indium tungsten oxide In6WO12 [#148] by r²SCAN → ΔHf -1.7 eV/atom
AgScSe2 [P3m1] by r²SCAN → ΔHf -1.3 eV/atom
sodium tungsten telluride NaW3Te3 [#176] by r2SCAN+rVV10 → ΔHf -0.3 eV/atom
Sr3Pb2Be4Ti4O17 [#5] by r²SCAN → ΔHf -3.0 eV/atom